[r²SCAN+rVV10] C5H12Cl2N2Pd [P212121, orthorhombic], at 1.5 GPa (remark: doubtful): conduction-band effective mass = 4.59 mₑ
[PBEsol] Sc3Ag3VTe8 [R-3m, rhombohedral], at 1.5 GPa: net magnetic moment μ = 0.11 μB per atom
[G0W0+BSE] C7H4BrNO [P21], at 4 GPa: exciton binding energy (lowest direct state) = 0.844 eV, refractive index at 589 nm including excitonic effects = 1.993
[HSE12s] InSb [P63/mmc, hexagonal], on the lattice of InAs: theoretical E_gap = 0.00 eV; vs measured: unstrained InSb (sphalerite, F-43m): band gap 0.18 eV (at Γ)
[SCAN+rVV10] Cd2Be3Te5 [I-4m2] (remark: doubtful: it includes the strain energy of another functional's geometry): formation energy from the elements = -0.38 eV/atom
[r²SCAN] rutile MoO2, -1.5% biaxial strain in the (110) plane: net magnetic moment μ = 0.67 μB per atom
[PBEsol] IrNi5CuAu [Immm, orthorhombic] (remark: doubtful): net magnetic moment μ = 0.17 μB per atom
[r²SCAN+D3(BJ)] V2Sn3S6Se4 [P3m1, trigonal], +2% uniaxial strain along [11-20]: average volume per atom = 22.4 Å^3/atom
[TASK] Ta4Nb2C3 [P3m1, trigonal]: DOS near EF (about ±0.2 eV) = 0.228 states/eV per atom
[PBEsol] Ba3SnHf2O9 [P4/mmm, tetragonal], at 1.5 GPa: theoretical minimum direct band gap = 3.070 eV
[M05-2X] FrKMnF5 [Pmmm, orthorhombic], +1.8% shear strain between [001] and [100]: theoretical E_gap = 9.49 eV
[rVV10] C2H16Ga9N [P21, monoclinic]: mean first-shell distance ⟨R⟩ for the Ga site = 1.625 Å